Simulation summary

[DFT-LDA] TaMo2B2 (space group P4/mbm, tetragonal): average DOS within approximately ±0.4 eV of the Fermi level = 0.482 states/eV per atom
[r²SCAN+SOC] LaYS2 (space group R-3m), neutral S vacancy, 28-atom cell: average DOS within approximately ±0.4 eV of the Fermi level = 0.498 states/eV per atom
[HSE06 hybrid DFT] Ca2CoC2N2 (space group C2/c, monoclinic), Ni replacing Co, substitution level 1/4: average DOS within approximately ±0.4 eV of the Fermi level = 0.136 states/eV per atom
[r²SCAN+SOC] Ca2Cu4GaSi3 (space group P-4m2, tetragonal), neutral Ca-site vacancy, 30 atoms/cell: average DOS within approximately ±0.4 eV of the Fermi level = 0.402 states/eV per atom
[HISS] CaIr2Al9 (space group P6/mmm, hexagonal), Cu replacing Ir, 25% Cu-doped: average DOS within approximately ±0.4 eV of the Fermi level = 0.198 states/eV per atom
[DFT (PBEsol)] Cr3N2 (space group C2/m, monoclinic): average DOS within approximately ±0.4 eV of the Fermi level = 0.820 states/eV per atom
[r2SCAN meta-GGA] V3Pd4 (space group P6/mmm, hexagonal), neutral vanadium-on-Pd antisite (14-fold site), 28 atoms/cell: average DOS within approximately ±0.4 eV of the Fermi level = 0.873 states/eV per atom
[SCAN+rVV10] BaSrMgTaO6 (space group F-43m): average DOS within approximately ±0.4 eV of the Fermi level = 0.670 states/eV per atom
[v2-sregTM] Cr2FeAl (space group F-43m, cubic), neutral Fe-on-Cr antisite (next to 4 Al and 4 Cr), 32 atoms/cell (remark: doubtful): average DOS within approximately ±0.4 eV of the Fermi level = 0.779 states/eV per atom, spin polarization near EF = -84.45 %, total magnetization of the cell = 6.035 μ_B, maximum local spin moment = 1.754 μ_B
[vdW-DF2] Ca2Pd3Au (space group R-3m, rhombohedral): average DOS within approximately ±0.4 eV of the Fermi level = 0.430 states/eV per atom
[vdW-DF-cx] BaHf4S8 (space group R-3m), Cl substituting for S (site 2 of 2), 1 in 16: average DOS within approximately ±0.4 eV of the Fermi level = 0.364 states/eV per atom
[AM05] BiSb5Te8 (space group Immm, orthorhombic): average DOS within approximately ±0.4 eV of the Fermi level = 0.385 states/eV per atom